Calculated properties

Calculations on EtOH adsorbed on α-quartz SiO2(0001) with 9.7 F per nm² (molecularly adsorbed at 0.70 per nm²) with r²SCAN+rVV10 yield a net Bader charge of the adsorbate of 0.05 e and an adsorption-induced vacuum level shift of -0.78 eV.
With rev-vdW-DF2, we obtain for HCl/Si-terminated NiSi$_{2}$(111) with an Cl precoverage of 9.5 nm⁻² (simulation cell of 1.15 nm² in the surface plane) (remark: the surface itself rearranges) a net Bader charge of the adsorbate of -0.01 e, a work-function difference between the surface with and without the adsorbate of 0.29 eV and a wavenumber of the stiffest harmonic adsorbate mode of 2733 cm-1.